Simulation summary

According to DFT-r2SCAN, an O atom (bonded to 2 In and 1 Zn; 3.34 Å from the defect) at an O vacancy holding two H (charge 0; as one H on metal and a hydroxyl; the missing O was bonded to 3 In; nearest metals In at 2.0 Å, In at 2.1 Å, In at 2.3 Å, Zn at 3.0 Å and Zn at 3.2 Å) in InGaZnO4 (amorphous) (remark: such values missed their lab check; a learned potential made the glass; it may ionize in a larger cell; includes a lasting rearrangement of the glass) has a quadrupole coupling C_Q of ¹⁷O of 3.33 MHz and a field-gradient asymmetry η of 0.36. At the DFT-r2SCAN level, an O atom (bonded to 2 In, 1 Ga and 1 Zn; 2.74 Å from the defect) at an O vacancy (charge 0; the missing O was bonded to 1 In and 2 Ga; nearest metals Ga at 1.6 Å, In at 1.7 Å, Ga at 2.4 Å, Zn at 2.6 Å and In at 3.4 Å) in amorphous mixed oxide of indium, gallium and zinc in the atomic proportions 3:1:1 (remark: such values missed their lab check; a learned potential made the glass) shows a quadrupole coupling C_Q of ¹⁷O of -2.07 MHz and a field-gradient asymmetry η of 0.86. According to DFT-r2SCAN, an O atom (bonded to 1 In, 1 Ga and 1 Zn at 1.91 to 2.02 Å) in amorphous mixed oxide of indium, gallium and zinc in the atomic proportions 1:3:2 (quenched structure 1, no defects) (remark: such values missed their lab check; a learned potential made the glass) has a quadrupole coupling C_Q of ¹⁷O of 5.13 MHz and a field-gradient asymmetry η of 0.36. According to DFT-r2SCAN, an O atom (bonded to 3 In and 1 Zn; to 2 In and 1 Zn without the defect; 3.56 Å from the defect) at interstitial H (charge -1; as a hydroxyl; nearest metals Zn at 2.3 Å, In at 2.4 Å, In at 2.7 Å, In at 2.8 Å and In at 3.0 Å) in amorphous In-Ga-Zn oxide (In:Ga:Zn = 3:1:2) (remark: such values missed their lab check; a learned potential made the glass; metals trap two of the electrons, and in HSE06 such forms are almost never as stable as charge +1; includes a lasting rearrangement of the glass; the sign means little, as η is near 1) has a quadrupole coupling C_Q of ¹⁷O of 1.70 MHz and a field-gradient asymmetry η of 0.95. According to HSE06 on r2SCAN geometries, an O atom (bonded to 2 In and 1 Zn; to 2 In, 1 Ga and 1 Zn without the defect; 2.89 Å from the defect) at interstitial H (charge -1; as H on metal; nearest metals Zn at 1.6 Å, In at 2.1 Å, Ga at 2.7 Å, Zn at 2.8 Å and In at 3.2 Å) in amorphous In-Ga-Zn oxide (In:Ga:Zn = 2:1:1) (remark: such values missed their lab check; a learned potential made the glass; usually not the lowest form at this charge) has a quadrupole coupling C_Q of ¹⁷O of 2.72 MHz. At the LAK on r2SCAN geometries level, an O atom (bonded to 4 In at 2.16 to 2.23 Å) (the lower in coupling of 2 such) in amorphous mixed oxide of indium, gallium and zinc in the atomic proportions 10:1:1 (quenched structure 2, no defects) (remark: such values missed their lab check; a learned potential made the glass; the sign means little, as η is near 1) shows a quadrupole coupling C_Q of ¹⁷O of -1.07 MHz. According to HSE06 on r2SCAN geometries, an O atom (bonded to 4 Zn; 3.38 Å from the defect) at an O vacancy (charge 0; the missing O was bonded to 1 Ga and 2 Zn; nearest metals Ga at 1.5 Å, Zn at 1.7 Å, Zn at 1.7 Å, Zn at 3.4 Å and Zn at 3.4 Å) in amorphous In-Ga-Zn oxide (In:Ga:Zn = 1:1:4) (remark: such values missed their lab check; a learned potential made the glass) has a quadrupole coupling C_Q of ¹⁷O of -2.30 MHz. According to DFT-r2SCAN, an O atom (bonded to 2 In and 2 Zn; 3.14 Å from the defect) at interstitial H (charge +1; as a hydroxyl; nearest metals Ga at 2.4 Å, In at 2.4 Å, In at 2.7 Å, Zn at 2.8 Å and Zn at 3.0 Å) in amorphous In-Ga-Zn oxide (In:Ga:Zn = 2:1:2) (remark: such values missed their lab check; a learned potential made the glass) has a quadrupole coupling C_Q of ¹⁷O of 3.51 MHz and a field-gradient asymmetry η of 0.61. According to r2SCAN with semicore states, an O atom (bonded to 1 In and 3 Zn at 1.94 to 2.25 Å) in a-InZnO (In:Zn = 2:1) (quenched structure 2, no defects) (remark: such values missed their lab check; a learned potential made the glass) has a quadrupole coupling C_Q of ¹⁷O of 1.89 MHz. According to HSE06 on r2SCAN geometries, an O atom (bonded to 2 In and 2 Zn; 3.15 Å from the defect) at interstitial H (charge -1; as H on metal; nearest metals Zn at 1.7 Å, Zn at 1.7 Å, In at 2.6 Å, Zn at 2.8 Å and Zn at 3.0 Å) in a-InZnO (In:Zn = 1:3) (remark: such values missed their lab check; a learned potential made the glass; usually not the lowest form at this charge; includes a lasting rearrangement of the glass) has a quadrupole coupling C_Q of ¹⁷O of 1.51 MHz. According to HSE06 on r2SCAN geometries, an O atom (bonded to 1 In and 2 Ga; 3.41 Å from the defect) at an O vacancy holding two H (charge 0; as two H on metals; the missing O was bonded to 1 In and 2 Ga; nearest metals Ga at 1.9 Å, Ga at 2.0 Å, In at 2.3 Å, In at 3.2 Å and Ga at 3.2 Å) in amorphous In-Ga oxide (In:Ga = 3:1) (remark: such values missed their lab check; a learned potential made the glass) has a quadrupole coupling C_Q of ¹⁷O of 6.30 MHz. At the HSE06 on r2SCAN geometries level, an O atom (bonded to 2 In and 2 Zn; 3.52 Å from the defect) at interstitial H (charge -1; as H on metal; nearest metals Zn at 1.7 Å, Zn at 1.8 Å, In at 2.1 Å, Zn at 3.1 Å and Zn at 3.7 Å) in amorphous In-Zn oxide (In:Zn = 1:2) (remark: such values missed their lab check; a learned potential made the glass; usually not the lowest form at this charge) shows a quadrupole coupling C_Q of ¹⁷O of -2.79 MHz. At the LAK on r2SCAN geometries level, an O atom (bonded to 3 In and 1 Zn; 3.11 Å from the defect) at an O vacancy (charge +2; the missing O was bonded to 1 In and 2 Zn; nearest metals In at 2.4 Å, Zn at 2.4 Å, Zn at 2.7 Å, In at 3.6 Å and In at 3.7 Å) in a-InZnO (In:Zn = 5:1) (remark: such values missed their lab check; a learned potential made the glass) shows a quadrupole coupling C_Q of ¹⁷O of -1.82 MHz. At the DFT-r2SCAN level, an O atom (bonded to 3 In at 2.11 to 2.16 Å) in amorphous mixed oxide of indium, gallium and zinc in the atomic proportions 5:1:3 (quenched structure 2, no defects) (remark: such values missed their lab check; a learned potential made the glass) shows a quadrupole coupling C_Q of ¹⁷O of 3.91 MHz and a field-gradient asymmetry η of 0.82. At the DFT-r2SCAN level, an O atom (bonded to 2 In and 2 Ga; 3.30 Å from the defect) at interstitial H (charge +1; as a hydroxyl; nearest metals Ga at 2.4 Å, In at 2.6 Å, Ga at 2.9 Å, In at 3.0 Å and In at 3.2 Å) in a-InGaO (In:Ga = 1:1) (remark: such values missed their lab check; a learned potential made the glass) shows a quadrupole coupling C_Q of ¹⁷O of 2.81 MHz and a field-gradient asymmetry η of 0.81. At the HSE06 on r2SCAN geometries level, an O atom (bonded to 2 Ga and 1 Zn at 1.81 to 1.89 Å) in amorphous mixed oxide of indium, gallium and zinc in the atomic proportions 1:4:1 (quenched structure 1, no defects) (remark: such values missed their lab check; a learned potential made the glass) shows a quadrupole coupling C_Q of ¹⁷O of 5.96 MHz. According to DFT-r2SCAN, an O atom (bonded to 1 In and 3 Zn at 1.98 to 2.08 Å) in amorphous mixed oxide of indium, gallium and zinc in the atomic proportions 4:2:3 (quenched structure 2, no defects) (remark: such values missed their lab check; a learned potential made the glass; the sign means little, as η is near 1) has a quadrupole coupling C_Q of ¹⁷O of 2.27 MHz and a field-gradient asymmetry η of 0.96. At the HSE06 on r2SCAN geometries level, an O atom (bonded to 3 Ga; 2.84 Å from the defect) at an O vacancy holding two H (charge +2; as one H on metal and a hydroxyl; the missing O was bonded to 3 Ga; nearest metals Ga at 1.6 Å, Ga at 2.0 Å, Ga at 2.7 Å, Ga at 3.4 Å and Ga at 3.4 Å) in a-GaZnO (Ga:Zn = 2:1) (remark: such values missed their lab check; a learned potential made the glass; includes a lasting rearrangement of the glass; the sign means little, as η is near 1) shows a quadrupole coupling C_Q of ¹⁷O of 4.86 MHz. According to HSE06 on r2SCAN geometries, an O atom (bonded to 1 In and 2 Ga; 3.56 Å from the defect) at an O vacancy holding one H (charge -1; as H on metal; the missing O was bonded to 1 In and 2 Ga; nearest metals Ga at 2.0 Å, In at 2.1 Å, Ga at 2.2 Å, Ga at 2.6 Å and Ga at 3.4 Å) in amorphous mixed oxide of indium, gallium and zinc in the atomic proportions 2:3:1 (remark: such values missed their lab check; a learned potential made the glass; it may ionize in a larger cell; metals trap two of the electrons, and in HSE06 such forms are almost never as stable as charge +1) has a quadrupole coupling C_Q of ¹⁷O of 3.48 MHz. At the LAK on r2SCAN geometries level, an O atom (bonded to 3 In and 1 Ga; 3.89 Å from the defect) at interstitial H (charge -1; as H on metal; nearest metals In at 1.9 Å, In at 1.9 Å, Zn at 2.7 Å, In at 3.2 Å and In at 3.3 Å) in amorphous mixed oxide of indium, gallium and zinc in the atomic proportions 3:2:1 (remark: such values missed their lab check; a learned potential made the glass; usually not the lowest form at this charge) shows a quadrupole coupling C_Q of ¹⁷O of -1.20 MHz. According to LAK on r2SCAN geometries, an O atom (bonded to 1 Ga and 2 Zn; 3.52 Å from the defect) at an O vacancy (charge +2; the missing O was bonded to 1 Ga and 3 Zn; nearest metals Zn at 2.2 Å, Zn at 2.4 Å, Ga at 2.7 Å, Zn at 2.9 Å and In at 3.5 Å) in amorphous In-Ga-Zn oxide (In:Ga:Zn = 1:2:1) (remark: such values missed their lab check; a learned potential made the glass) has a quadrupole coupling C_Q of ¹⁷O of 4.35 MHz. According to LAK on r2SCAN geometries, an O atom (bonded to 4 Zn at 1.91 to 2.07 Å) in a-GaZnO (Ga:Zn = 1:2) (quenched structure 1, no defects) (remark: such values missed their lab check; a learned potential made the glass) has a quadrupole coupling C_Q of ¹⁷O of 2.08 MHz. At the DFT-r2SCAN level, an O atom (bonded to 3 Ga; 2.59 Å from the defect) at an O vacancy holding two H (charge 0; as two H on metals; the missing O was bonded to 4 Ga; nearest metals Ga at 1.8 Å, Ga at 2.1 Å, Ga at 2.2 Å, Ga at 2.3 Å and Ga at 3.2 Å) in Ga2O3 (amorphous) (remark: such values missed their lab check; a learned potential made the glass) shows a quadrupole coupling C_Q of ¹⁷O of 4.68 MHz and a field-gradient asymmetry η of 0.47. At the HSE06 on r2SCAN geometries level, an O atom (bonded to 1 In, 1 Ga and 2 Zn; 3.75 Å from the defect) at an O vacancy (charge +2; the missing O was bonded to 2 In and 1 Ga; nearest metals In at 2.2 Å, Ga at 2.5 Å, In at 2.5 Å, Zn at 3.4 Å and In at 3.9 Å) in amorphous mixed oxide of indium, gallium and zinc in the atomic proportions 1:1:2 (remark: such values missed their lab check; a learned potential made the glass; includes a lasting rearrangement of the glass) shows a quadrupole coupling C_Q of ¹⁷O of -2.12 MHz.